Computed values

tetragonal MnPd6Ge (P4/mmm, tetragonal) by r2SCAN → volume-normalised absorption cross-section of a small spherical particle in water over 400–700 nm 13 μm²/μm³, volume-normalised absorption cross-section of a small spherical particle in water over 700–1350 nm 4.7 μm²/μm³
orthorhombic Y3Ag3Al8 (Immm, orthorhombic) by r2SCAN → volume-normalised absorption cross-section of a small spherical particle in water over 400–700 nm 11 μm²/μm³, volume-normalised absorption cross-section of a small spherical particle in water over 700–1350 nm 3.6 μm²/μm³
orthorhombic La3Mg2Ag (Cmmm, orthorhombic) by r2SCAN → volume-normalised absorption cross-section of a small spherical particle in water over 400–700 nm 23 μm²/μm³, volume-normalised absorption cross-section of a small spherical particle in water over 700–1350 nm 5.2 μm²/μm³
rhombohedral ZrTiN2 (R-3m, rhombohedral) by r2SCAN → volume-normalised absorption cross-section of a small spherical particle in water over 400–700 nm 53 μm²/μm³, volume-normalised absorption cross-section of a small spherical particle in water over 700–1350 nm 1.5 μm²/μm³
MgZr2In5 (Pbam) by r2SCAN → volume-normalised absorption cross-section of a small spherical particle in water over 400–700 nm 13 μm²/μm³, volume-normalised absorption cross-section of a small spherical particle in water over 700–1350 nm 6.7 μm²/μm³
tetragonal TiRhIrIn (I-4m2, tetragonal) by r2SCAN → volume-normalised absorption cross-section of a small spherical particle in water over 400–700 nm 8.5 μm²/μm³, volume-normalised absorption cross-section of a small spherical particle in water over 700–1350 nm 4.6 μm²/μm³
rhombohedral DyNi3Al9 (R32, rhombohedral) by r2SCAN → volume-normalised absorption cross-section of a small spherical particle in water over 400–700 nm 8.8 μm²/μm³, volume-normalised absorption cross-section of a small spherical particle in water over 700–1350 nm 4.1 μm²/μm³
Ca8Mg2Ir (C2/m) by r2SCAN → volume-normalised absorption cross-section of a small spherical particle in water over 400–700 nm 49 μm²/μm³, volume-normalised absorption cross-section of a small spherical particle in water over 700–1350 nm 6.6 μm²/μm³
cubic V6AuAl (Pm-3, cubic) by r2SCAN → volume-normalised absorption cross-section of a small spherical particle in water over 400–700 nm 11 μm²/μm³, volume-normalised absorption cross-section of a small spherical particle in water over 700–1350 nm 3.5 μm²/μm³
orthorhombic Mg2Ag8Zn (Imm2, orthorhombic) by r2SCAN → volume-normalised absorption cross-section of a small spherical particle in water over 400–700 nm 29 μm²/μm³, volume-normalised absorption cross-section of a small spherical particle in water over 700–1350 nm 1.5 μm²/μm³
tetragonal BaCaRu2Si2 (P4mm, tetragonal) by r2SCAN → volume-normalised absorption cross-section of a small spherical particle in water over 400–700 nm 19 μm²/μm³, volume-normalised absorption cross-section of a small spherical particle in water over 700–1350 nm 8.5 μm²/μm³
cubic V3Fe (Pm-3n, cubic) by r2SCAN → volume-normalised absorption cross-section of a small spherical particle in water over 400–700 nm 10 μm²/μm³, volume-normalised absorption cross-section of a small spherical particle in water over 700–1350 nm 2.5 μm²/μm³
β-TiCu3 by r2SCAN → volume-normalised absorption cross-section of a small spherical particle in water over 400–700 nm 15 μm²/μm³, volume-normalised absorption cross-section of a small spherical particle in water over 700–1350 nm 5.3 μm²/μm³
orthorhombic LaAg3Al2 (Cmcm, orthorhombic) by r2SCAN → volume-normalised absorption cross-section of a small spherical particle in water over 400–700 nm 17 μm²/μm³, volume-normalised absorption cross-section of a small spherical particle in water over 700–1350 nm 5.5 μm²/μm³
MnFe3Al4 (P4/mmm) by r2SCAN → volume-normalised absorption cross-section of a small spherical particle in water over 400–700 nm 14 μm²/μm³, volume-normalised absorption cross-section of a small spherical particle in water over 700–1350 nm 4.7 μm²/μm³
La2Au3InGe4 (P-4m2) by r2SCAN → volume-normalised absorption cross-section of a small spherical particle in water over 400–700 nm 14 μm²/μm³, volume-normalised absorption cross-section of a small spherical particle in water over 700–1350 nm 5.1 μm²/μm³
PtRh5Te8 (F-43m) by r2SCAN → volume-normalised absorption cross-section of a small spherical particle in water over 400–700 nm 15 μm²/μm³, volume-normalised absorption cross-section of a small spherical particle in water over 700–1350 nm 6.3 μm²/μm³
monoclinic MgCu2Au8 (C2/m, monoclinic) by r2SCAN → volume-normalised absorption cross-section of a small spherical particle in water over 400–700 nm 30 μm²/μm³, volume-normalised absorption cross-section of a small spherical particle in water over 700–1350 nm 1.6 μm²/μm³
Ba2Pd3Sn4Bi (P-4m2) by r2SCAN → volume-normalised absorption cross-section of a small spherical particle in water over 400–700 nm 21 μm²/μm³, volume-normalised absorption cross-section of a small spherical particle in water over 700–1350 nm 6.2 μm²/μm³
trigonal Ca3Au4Zn2In2 (P-3m1, trigonal) by r2SCAN → volume-normalised absorption cross-section of a small spherical particle in water over 400–700 nm 18 μm²/μm³, volume-normalised absorption cross-section of a small spherical particle in water over 700–1350 nm 6.1 μm²/μm³
tetragonal YTi2Ru3 (P4/mmm, tetragonal) by r2SCAN → volume-normalised absorption cross-section of a small spherical particle in water over 400–700 nm 8.4 μm²/μm³, volume-normalised absorption cross-section of a small spherical particle in water over 700–1350 nm 4.0 μm²/μm³
TlAg5Te4 (Immm) by r2SCAN+rVV10 → volume-normalised absorption cross-section of a small spherical particle in water over 400–700 nm 12 μm²/μm³, volume-normalised absorption cross-section of a small spherical particle in water over 700–1350 nm 11 μm²/μm³
cubic La6Mg23C (Fm-3m, cubic) by r2SCAN → volume-normalised absorption cross-section of a small spherical particle in water over 400–700 nm 16 μm²/μm³, volume-normalised absorption cross-section of a small spherical particle in water over 700–1350 nm 3.5 μm²/μm³
rhombohedral Mg6Ga5N (R-3c, rhombohedral) by r2SCAN → volume-normalised absorption cross-section of a small spherical particle in water over 400–700 nm 9.9 μm²/μm³, volume-normalised absorption cross-section of a small spherical particle in water over 700–1350 nm 4.5 μm²/μm³